Computed values

We ran HSE06 + SOC on holes in Cu2Ga2SeS3 (C2) and found that its S (300 K, doping 1e+18 cm⁻³) is 488 μV K⁻¹, its S (300 K, doping 1e+19 cm⁻³) is 299 μV K⁻¹, its S (300 K, doping 1e+20 cm⁻³) is 153 μV K⁻¹ and its S (300 K, doping 1e+21 cm⁻³) is 69 μV K⁻¹.